At the r2SCAN+rVV10 with dielectric-dependent hybrid r2SCAN band edges level, the tetragonal MgSiAs2(001)/tetragonal AlInAs2(001) [zincblende (100)] heterojunction, fit 2 (remark: not checked against measurements) shows a CBO (MgSiAs2 − AlInAs2) of 0.17 eV. In experiments on CaLa2S4 (Th3P4 type, I-43d), the band gap is 2.7 eV (powder). At the GW (G₀W₀@r2SCAN) level, CaLa2S4 (No. 122) shows a calculated min. direct gap of 3.52 eV, a calculated band-gap energy (incl. SOC) of 3.47 eV and a calculated lowest direct energy gap with spin–orbit effects of 3.47 eV. At the r2SCAN meta-GGA level, Al3Ir2NiY3 (No. 189) shows a Vzz(Ir) of 27.0 ×10²¹ V/m², a quadrupole asymmetry parameter for iridium of 0.00, an Ir quadrupolar coupling constant CQ (absolute value) of 532 MHz and a frequency of the uppermost Ir NQR line of 266 MHz. At the r2SCAN+rVV10 level, tetragonal TaP(001) on rhombohedral MoS2(0001) (remark: this method failed a lab check: work of separation) shows a W_sep of 0.49 J/m². According to r2SCAN with HSE06 band edges, a W substitutional on Ta in GaO6Sr2Ta (No. 87) (remark: further charges may be stable) has a (0/+1) charge transition level above the VBM of 4.06 eV, a (0/+1) charge transition level below the CBM of 1.60 eV, a (−1/0) charge transition level above the VBM of 4.49 eV, a (−1/0) charge transition level below the CBM of 1.17 eV, a (−2/−1) charge transition level above the VBM of 5.49 eV and a (−2/−1) charge transition level below the CBM of 0.17 eV. According to r2SCAN meta-GGA, CrGa2Mo5 (No. 115) has a mean spins by Hirshfeld partitioning (Cr) of 1.64 μB. At the r2SCAN meta-GGA level, Ca2Ge3Pt4Ta (No. 115) shows a Vzz(Ta) of -1.02 ×10²¹ V/m². At the r2SCAN meta-GGA level, Al5As2PSe3 (No. 25) shows an Al RMS displacement per axis at 298 K of 0.095 Å, an As RMS displacement per axis at 298 K of 0.088 Å, a P RMS displacement per axis at 298 K of 0.087 Å and a Se RMS displacement per axis at 298 K of 0.103 Å.